Computed values

surface reaction SiClI3(ads) → SiI3(ads) + Cl(ads) on C49-TiSi2(021) with Si termination (lattice parameters a < c < b) | r²SCAN+rVV10//rev-vdW-DF2 (remark: not checked against measurements; the surface itself rearranges; an adsorbate has partly split) | reaction energy at infinite separation of the adsorbed species: -1.44 eV
step in which adsorbed RuCl4 and adsorbed AlH3 react to give adsorbed AlH3Cl and adsorbed RuCl3 on Al-terminated RuAl(100) | rev-vdW-DF2 (remark: this method puts whole depositions too far uphill; a bond is so stretched that an adsorbate may be little more than its pieces) | reaction energy at infinite separation of the adsorbed species: -0.63 eV
the reaction SiCl2OC(CH3)(CHC(CH3)(O))* → SiClOC(CH3)(CHC(CH3)(O))* + Cl* on Si-terminated IrSi(011) (axes b < a < c) | r²SCAN+rVV10//rev-vdW-DF2 (remark: not checked against measurements) | reaction energy at infinite separation of the adsorbed species: -1.13 eV
the reaction Co(acac)* + O* → Co* + CH3C(O)2CHC(CH3)O* on Co(0001), acac: acetylacetonate | optB88-vdW//rev-vdW-DF2 (remark: this method puts whole depositions too far uphill) | reaction energy at infinite separation of the adsorbed species: 0.94 eV